DFT results

crystal; space group; system; functional; remark; E_vac − E_F [eV]
NbSTe; No. 160; 2D sheet, 2 layers; rSCAN; doubtful; 5.1
PtNiSi2; Pmc21; (010) surface, 5.9 Å film; PBEsol; -; 4.7